Calculated properties

Task: estimate the DFT (PBEsol) result for orthorhombic NiAuSn8 in C222 (-0.75% uniaxial strain along [010]) (remark: doubtful).
Answer: elastic strain energy 0.371 meV per atom

Task: estimate the DFT (LDA) result for hexagonal W6ZnSiSe6 in P-6 (+1.5% uniaxial strain along [0001]).
Answer: density of states within about 0.4 eV of the Fermi energy 0.320 states/eV per atom

Task: estimate the PET-MAD-S 1.6+D3(BJ) (machine-learned potential) result for rhombohedral SnC in R3m (+0.75% biaxial strain in the (0001) plane).
Answer: elastic strain energy 1.804 meV per atom and mean in-plane stress (negative in compression) 2.416 GPa

Task: estimate the PET-OMat-S (machine-learned potential) result for TiNiSi2 in P4/mmm (-1.5% biaxial strain in the (001) plane).
Answer: volume per atom 12.6 Å³ per atom

Task: estimate the DFT (PBE) result for tetragonal Ba4Zr3SnO12 in P4/mmm.
Answer: electron effective mass 0.58 m_e

Task: estimate the PET-OMat-S+D3(BJ) (machine-learned potential) result for trigonal TiSiC2 in P3m1.
Answer: shear modulus (VRH average) 66.47 GPa, Hill Young's modulus E_H 177.9 GPa, elastic tensor component C11 334.2 GPa, elastic tensor component C12 113.1 GPa, elastic tensor component C13 96.65 GPa and elastic tensor component C33 364.6 GPa

Q: What does DFT (LDA) give for hexagonal MnNiP in P-62m?
A: The DOS spin polarization near E_F is -42.87 % and the highest spin magnetic moment among all atomic sites is 2.007 μB.

Task: estimate the DFT (PBEsol) result for NaCl-type YSe (+2.4% biaxial strain in the (001) plane) (remark: without LO-TO splitting).
Answer: maximum zone-center phonon frequency (no LO-TO splitting) 221 cm⁻¹

Q: What does DFT (PBEsol) give for trigonal CdSn2SSe2 in P3m1?
A: The shear modulus (VRH average) is 24.83 GPa, the Hill Young's modulus E_H is 65.82 GPa, the elastic tensor component C11 is 96.35 GPa, the elastic tensor component C12 is 45.62 GPa, the elastic tensor component C13 is 50.04 GPa and the elastic tensor component C33 is 81.33 GPa.

Q: What does DFT (PBE) give for orthorhombic Ni2Ge (-0.5% biaxial strain in the (100) plane)?
A: The volume per atom is 12.0 Å³ per atom.

Q: What does DFT (PBEsol) give for trigonal InAl2P3 in P3m1 (+2% uniaxial strain along [1-100], other dimensions held)?
A: The calculated E_g is 1.21 eV.

Q: What does DFT (LDA) give for hexagonal Sb2S3 in P6_1 (at 2 GPa)?
A: The electron effective mass is 0.81 m_e.